compound  case  functional  remark  result
pristine TiN(100)  trimethylgallium adsorbed on a full inhibitor layer of butanethiol (bound by BuSH → C4H9S* + ½ H2; 5.6 per nm²), less one molecule per cell,, 1.78 nm² cell  transition-state theory on r2SCAN+rVV10  not checked against measurements; the reference layer relaxed to a lower form; with estimated vibrations  log10(k_des/s⁻¹) for molecular desorption at 150 °C 12.4
non-crystalline HfO2 with 6.7 surface OH groups per square nanometer  reaction O-H* + Hf(NMe2)4 → O-Hf(NMe2)3* + HNMe2 (Hf(NMe2)4 = tetrakis(dimethylamido)hafnium) at a full inhibitor layer of 1-octanethiol (bound by OctSH + OH* → C8H17S* + H2O; 4.2 per nm²), 1.19 nm² cell  optB88-vdW//r2SCAN+rVV10  not checked against measurements; from a constrained structure, not a true saddle; one patch of a glass that a learned potential made  ETS − E(separated reactants) 4.55 eV; transition-state energy relative to the adsorbed state 5.45 eV; shift of the transition-state energy by the inhibitor, inhibited less uninhibited surface, each at its best site 6.56 eV